Simulation summary

RPBE//rev-vdW-DF2 predicts that the surface reaction NiCl₂(ads) + H(ads) → NiCl(ads) + HCl(ads) on Ni/Si-terminated NiSi(111) (remark: this method puts whole depositions too far uphill) has a reaction energy (each species adsorbed separately) of 0.94 eV.